Calculations on rutile-structured TiO2 with N-for-O substitutions and O vacancies (2 and 1, respectively, per 8 f.u.) (Imm2 symmetry, lowest in energy of the configurations tested, zero-stress cell, axes as in ideal rutile (a ≤ b), single domain at constant strain and 0 K) with r²SCAN+rVV10 with PBEsol's Born charges and ε∞ (remark: this method missed its lab check; undoped rutile TiO2 comes out much too soft) yield an avg. static dielectric constant κ of 67.5, an εs along a of 57.5, a static dielectric tensor component εbb of 57.5 and a static dielectric constant along c of 87.6.

Calculations on monoclinic P21/c HfO2 with 9.38% cation-site Be doping and 4.69% of O sites vacant for charge compensation (stress-free, Hf29Be3O61 SQS supercell, one configuration) with DFT-LDA yield a mean strain-clamped static permittivity, electronic plus ionic of 16.0, a smallest principal value of εr^S (static) of 14.0, an intermediate principal static dielectric constant at constant strain of 16.5 and a highest principal static k value at fixed strain of 17.4.

Calculations on Pca2₁ Hf0.5Zr0.5O2 with 6.25% Yb on cation sites, compensated by vacancies on 1.56% of O sites (stress-free, Hf15Zr15Yb2O63 SQS supercell, one configuration) with HSE06 hybrid DFT yield a mean strain-clamped static permittivity, electronic plus ionic of 22.5, a static dielectric constant along the long a axis at fixed strain of 19.5, a b-axis static k value at fixed strain of 23.8 and a static dielectric constant along the polar c axis at fixed strain of 24.2.

With DFT-LDA, we obtain for Pca2₁ HfO2 with La on 6.25% and Nb on 6.25% of the cation sites ((001) film, equibiaxial strain 0%, one SQS realization, cell contents Hf28La2Nb2O64) (remark: not checked against measurements) a mean strain-clamped static permittivity, electronic plus ionic of 23.4, an out-of-plane static relative permittivity of the film, strain-clamped of 23.4, a mean electronic dielectric constant of 5.29, a static dielectric constant along the long a axis at fixed strain of 20.8, a b-axis static k value at fixed strain of 26.1 and a static dielectric constant along the polar c axis at fixed strain of 23.4.

With DFT-LDA, we obtain for Y/Nb co-doped tetragonal HfO2 (P42/nmc) with 6.25% Y and 6.25% Nb on the cation sites (in-plane cell vectors of the polar phase's (001) plane scaled by 0% biaxial strain, own orientation of lowest energy, one special quasi-random Hf28Y2Nb2O64 cell) (remark: the same calculation in r2SCAN+rVV10 missed its lab check; the tetragonal cell is distorted, and is tetragonal only on average) a mean strain-clamped static permittivity, electronic plus ionic of 45.9, an out-of-plane static permittivity at fixed strain, fourfold axis in plane of 58.0, a smallest principal value of εr^S (static) of 19.3, an intermediate principal static dielectric constant at constant strain of 56.2 and a highest principal static k value at fixed strain of 62.3.

With HSE06 hybrid DFT, we obtain for Hf0.5Zr0.5O2:Al,P (9.38 and 9.38 cat%, respectively) in the monoclinic P21/c phase (stress-free, Hf13Zr13Al3P3O64 SQS supercell, one configuration) a mean strain-clamped static permittivity, electronic plus ionic of 18.3, a smallest principal value of εr^S (static) of 15.4, an intermediate principal static dielectric constant at constant strain of 17.7 and a highest principal static k value at fixed strain of 21.9.

With r2SCAN meta-GGA, we obtain for ZrO2 (polar orthorhombic, Pca2_1) with La on 6.25% of cation sites and O-site vacancies of which 1.56% of O sites are compensating and 1.56% uncompensated (stress-free, Zr30La2O62 SQS supercell, one configuration) (remark: not checked against measurements; the gap is narrow, which makes responses unsure) a mean strain-clamped static permittivity, electronic plus ionic of 27.6, a mean electronic dielectric constant of 5.48, a static dielectric constant along the long a axis at fixed strain of 22.9, a b-axis static k value at fixed strain of 29.1 and a static dielectric constant along the polar c axis at fixed strain of 30.9.

With r2SCAN meta-GGA, we obtain for P42/nmc-phase ZrO2 with 12.5% La and 6.25% Ti cation substitution, compensated by vacancies on 3.12% of the O sites (stress-free, Zr26La4Ti2O62 SQS supercell, one configuration) (remark: the same calculation in r2SCAN+rVV10 missed its lab check; the tetragonal cell is distorted, and is tetragonal only on average) a mean strain-clamped static permittivity, electronic plus ionic of 36.4, a smallest principal value of εr^S (static) of 30.6, an intermediate principal static dielectric constant at constant strain of 34.9 and a highest principal static k value at fixed strain of 43.8.